First-principles data

formula; space group; system; method; remark; result
Th segregated at the Σ9 (221)[11̄0] symmetric tilt grain boundary in fcc Ir; -; one solute atom per 0.89 nm²; r²SCAN; only its sign was checked against measurements; "Rice-Wang change in the work of separation per solute atom (negative if embrittling) (solute at its most stable site on either fracture surface) -2.52 eV; change in the work of separation per area (solute at its most stable site on either fracture surface) -0.46 J/m²"
a Ge vacancy near the interface of SiO2 on Si0.75Ge0.25(001) strained to Si; -; 2.1 Å into the Si0.75Ge0.25 from interface 1, at a site bonded to 1 Ge + 3 Si; HSE06; "one site in one model; one charge is only metastable; the defect moves or rebonds away from this site; includes a wider rearrangement of the stack; this method missed its lab check; includes rebonding"; "vertical level above valence band of Si0.75Ge0.25 (charge +1 to 0) 0.55 eV; relaxation energy after the vertical transition (charge +1 to 0) 0.77 eV; mass-weighted displacement ΔQ between the charge states (+1/0) 15.0 amu^½ Å"
zinc-blende SiGe; -; interstitial silicon (Siᵢ), an ordered alloy, charge +2, Td symmetry; HSE06 at r2SCAN's lattice; further local modes may be missing; mean distance from Si to 4 Si neighbours (for the defect's Si, 64-site cell, one k-point) 2.487 Å
gas-phase dissociative ionization e⁻ + PhNHMe → C7H8N⁺ (SMILES C[N]c1ccccc1) + H + 2 e⁻; -; parent molecule: N-methylaniline; PBE0-D3(BJ)//ωB97X-D3(BJ); -; thermochemical threshold energy at 0 K 11.31 eV
tetragonal Hf₂In₅; P4/mbm; r2SCAN structure; r2SCAN + spin-orbit coupling + Boltzmann transport with a constant mean free path; not checked against measurements; "transverse orbital magnetoresistance Δρ/ρ (averaged over three axes, with field times mean free path at 100 T nm) 5.3 %; transverse orbital magnetoresistance Δρ/ρ (averaged over three axes, with field times mean free path at 1000 T nm) 110 %; longitudinal orbital magnetoresistance Δρ/ρ (averaged over three axes, with field times mean free path at 100 T nm) 2.1 %; longitudinal orbital magnetoresistance Δρ/ρ (averaged over three axes, with field times mean free path at 1000 T nm) 33 %"
SiF₃–OB(OH)₂ in aqueous solution; -; before any attack on the bond shown by the dash; B3LYP-D4/C-PCM; -; Si-O distance (bond to the leaving group) 1.591 Å
unsupported (011) nanosheet comprising 8 cationic layers of orthorhombic Pca21-Hf₀.₅Zr₀.₅O₂; -; polar axis c, Hf and Zr in alternate planes, with 1 HCl taken up on each face per 37 Å² cell; r2SCAN+rVV10; "not checked against measurements; it may have no barrier to the lower form; sensitive to the arrangement of H; only metastable; the k-mesh can miss a band edge"; "electron affinity (from the bulk band edge, polarization's positive face) 2.09 eV; electron affinity (from the bulk band edge, polarization's negative face) 4.70 eV"
gas-phase dissociation ZnMe(SiCl3)⁺ → ZnMe⁺ + SiCl3; -; -; ωB97M-V//ωB97X-D3(BJ); not checked against measurements; dissociation energy at 0 K 1.43 eV
bare Si(001)-2×1; -; "band of the torsion of SiH2 bonded to Si (mixed with the rock of SiH2 bonded to Ge and Si; Ge-Si stretch of SiH2 bonded to Ge and Si; the higher in wavenumber of 2 such; one mode per cell) at the reacting site after the step Si2H6(g) → Si2H5* + H* (at the two atoms of one dimer (bare Si and bare Ge)), 2.4 nm² cell"; r2SCAN+rVV10; "not checked against measurements; this method's intensities are noisy on Si and Ge, and weak ones by twofold or more; the product may have lower forms"; infrared intensity (per cell, field normal to the surface) 0.6 km/mol
dissociative ionization of gaseous SnF₃I into SnF₃ + I⁺ + 2 e⁻ by electron impact; -; -; CCSD(T)//ωB97X-D3(BJ); not checked against measurements; thermochemical threshold energy at 0 K 12.78 eV
orthorhombic SrPdCd₂; Cmcm; r2SCAN structure, axes a < c < b; LAK + Boltzmann transport with a constant relaxation time; "the same calculation in r2SCAN missed its lab check on Hall coefficients for a constant mean free path; the mean Hall coefficient's sign depends on the scattering that is assumed; so anisotropic that a polycrystal's value can lie far from the mean"; "ordinary weak-field Hall coefficient at 295 K (negative if electron-like) (field along a) -0.991 ×10⁻¹⁰ m³/C; ordinary weak-field Hall coefficient at 295 K (negative if electron-like) (field along b) 1.39 ×10⁻¹⁰ m³/C; ordinary weak-field Hall coefficient at 295 K (negative if electron-like) (field along c) 2.61 ×10⁻¹⁰ m³/C; ordinary weak-field Hall coefficient at 295 K (negative if electron-like) (averaged over directions) 1.00 ×10⁻¹⁰ m³/C"
the aqueous equilibrium [CrO2(OH)2] + Cl⁻ + H⁺ ⇌ [CrO2Cl(OH)] + H2O; -; -; ωB97M-V/C-PCM//B3LYP-D4 with no outer waters and a literature proton hydration energy; not checked against measurements, and ωB97M-V/SMD's mean absolute error on binding constants is 8.1 log units; log10 of the equilibrium constant at 25 °C -2.5
the reaction Al(N(CH3)2)Cl2* → Al(N(CH3)2)Cl* + Cl* on Al-terminated γ-TiAl(110); -; -; harmonic transition-state theory on RPBE//rev-vdW-DF2; -; "log10 of the forward rate constant in s⁻¹ (200 °C) 10.3; log10 of the forward rate constant in s⁻¹ (300 °C) 10.8; log10 of the forward rate constant in s⁻¹ (400 °C) 11.1; log10 of the backward rate constant in s⁻¹ (300 °C, per site at unit coverages) 11.2; log10 of the reaction probability per collision from the gas (300 °C) 0.0"
gas-phase reaction SnCl3(NHiPr) → SnCl3 + NHiPr; -; -; r2SCAN-D4//PBE0-D3(BJ); not checked against measurements; bond dissociation enthalpy at 298 K 251.0 kJ/mol
Rh interstitial in a-W₄N; -; relaxed from the largest voids, mean over sites; RPBE on r2SCAN geometries; "the same calculation in r2SCAN missed its lab check; a learned potential made the glass; single hops understate the barrier to diffusion"; "barrier of the easiest single hop 1.82 eV; solution energy at the easiest hop's saddle (against bulk Rh) 2.21 eV"
Er-doped polar orthorhombic Hf₀.₅Zr₀.₅O₂ (Pca2₁) with Er on 6.25% of cation sites and charge-compensating vacancies on 1.56% of O sites; -; (111) film at 0% biaxial strain, one quasi-random Hf15Zr15Er2O63 cell, single domain, axis 1 the long one and 3 along the polarization as counted from fluorite; r²SCAN; not checked against measurements; "piezoelectric constant e33 -1.16 C/m²; piezoelectric constant e31 -1.49 C/m²; piezoelectric constant e32 -1.50 C/m²; piezoelectric constant e15 -0.22 C/m²; piezoelectric constant e24 0.66 C/m²"
clean Ru(0001) surface; -; "reaction Hf(MeCp)2Me(OMe) → C14H19HfO* + H* (by C-H scission; Hf(MeCp)2Me(OMe) = methoxo(methyl)bis(methylcyclopentadienyl)hafnium) at a full inhibitor layer of ethanol (bound by EtOH → C2H5O* + ½ H2; 5.7 per nm²), 1.57 nm² cell, gas at 10 Pa"; transition-state theory on rev-vdW-DF2//r2SCAN+rVV10; "not checked against measurements; an unconfirmed saddle; assumes that the H is carried off; with estimated vibrations"; "log10 of the net rate per site in s⁻¹, ignoring competing reactions (150 °C) -17.9; log10 of the net rate per site in s⁻¹, ignoring competing reactions (250 °C) -15.3; log10 of the net rate per site in s⁻¹, ignoring competing reactions (350 °C) -13.6"
the reaction AlH(CH3)Cl* → AlH(CH3)* + Cl* on Al-terminated Al3Ti(110); -; -; rev-vdW-DF2; this method puts whole depositions too far uphill; reaction energy (each species adsorbed separately) 0.22 eV
additional O atom in a-Ta₅₀C₂₅N₂₅; -; in one cell, at the most stable site, with nearby atoms Ta 2.11, Ta 2.13, Ta 2.14, Ta 2.38 Å away; r²SCAN; "a most stable site has a host atom moved to another place, and a lower one may have been missed; a learned potential made the glass"; "Bader charge of O -1.31 e; rough partial volume of O -0.7 Å³; largest displacement of a host atom (one of N) 2.55 Å"
orthorhombic V₂B₃; Cmcm; -; RPBE; not checked against measurements; "ballistic conductance per area (across the (111) plane) 0.759 ×10¹⁵ S/m²; ballistic conductance per area (mean over all planes) 0.732 ×10¹⁵ S/m²"
sixth transition state in the aqueous cleavage of the Si-N bond of Si(SiH3)(NH2)2-NHSiH3 (a cluster model of silicon-rich nitride) by HF; -; "3 further explicit waters, etchant at 1 mol/L, associative path; at this point: Si-N breaks"; ωB97M-V/SMD//B3LYP-D4; -; "Si-N Wiberg bond order (bond to the leaving group) 0.19; intrinsic atomic orbital charge on the central Si 1.46 e; intrinsic atomic orbital charge on the leaving N -0.97 e"
orthorhombic IrIn₂; Fddd; r2SCAN structure, axes a < b < c; LAK; -; "product ρλ of resistivity and mean free path (constant mean free path, along a) 11.9 ×10⁻¹⁶ Ω m²; product ρλ of resistivity and mean free path (constant mean free path, along b) 16.5 ×10⁻¹⁶ Ω m²; product ρλ of resistivity and mean free path (constant mean free path, along c) 15.9 ×10⁻¹⁶ Ω m²; product ρλ of resistivity and mean free path (constant mean free path, from the conductivity's mean over directions) 14.5 ×10⁻¹⁶ Ω m²"
Al₂O₃/Al₀.₂₅Ga₀.₇₅N(0001); -; "O atom (bonded to 3 Al at 1.82 to 1.91 Å; 5.2 Å from the defect's centre; 1.4 Å into the amorphous Al2O3 from the interface at the N face (000-1) of Al0.25Ga0.75N) at an O vacancy (charge +2; 2.9 Å into the amorphous Al2O3 from the interface at the N face (000-1) of Al0.25Ga0.75N) in a stack"; HSE06; "one small model of the interface; the glass has partly ordered; includes a wider rearrangement of the stack; atoms move off their sites"; intrinsic-atomic-orbital (IAO) charge of O (ground state) -0.86 e
CCCHCHCHO adsorbed on the Cu(111) surface; -; -; rev-vdW-DF2; this method missed its lab check; formation energy (against CH4(g), H2O(g) and H2(g)) 7.98 eV